{"formula": "BH₃* → BH₂* + H* on acac-precovered Ru(0001) (2.5 acac/nm²)", "case": "1.59 nm² cell, acac: acetylacetonate", "xc": "harmonic transition-state theory on RPBE//rev-vdW-DF2", "log10(k1/s⁻¹), forward step, T = 200 °C": 13.0, "log10(k1/s⁻¹), forward step, T = 300 °C": 13.1, "log10(k1/s⁻¹), forward step, T = 400 °C": 13.1, "log10 of the reverse rate constant in s⁻¹ at 300 °C, per site at unit coverages": 11.7}